Task: estimate the PBEsol+U+SOC result for a 2D slab of NpO2F2.
Answer: largest spin moment on one atom 1.089 μB and largest orbital moment on one atom, in size 1.922 μB